DFT results

Task: estimate the r²SCAN ΔSCF on HSE06 geometries result for an O atom (bonded to 1 Ga at 1.85 Å and 2 Al at 1.88 to 1.92 Å; 1.1 Å into the amorphous Al2O3 from the interface) in a stack of Al₂O₃ on the Ga-terminated (001) face of GaAs (remark: atoms' shifts narrowly missed their lab check; one small model of the interface).
Answer: O 1s XPS peak shift towards higher binding energy from the average position inside the amorphous Al₂O₃ -1.10 eV

Q: What does ωB97X-D3(BJ) give for the gas-phase formation of MoO(C₂H₅)Cl₃ and Al(C₂H₅)₂Cl from MoOCl₄ and Al(C₂H₅)₃ via ligand exchange?
A: The length of the first reactant's molybdenum–chlorine bond undergoing reaction is 2.27 angstrom, the first-reactant Mayer bond order for the Mo–Cl bond that undergoes reaction is 1.09, the Hirshfeld charge of Mo in the first reactant is 0.82 e, the separation between the Al and C atoms of the second reactant's reacting bond is 1.96 angstrom, the MBO of the reacting Al–C bond in reactant 2 is 1.03 and the Al Hirshfeld charge (reactant 2) is 0.57 e.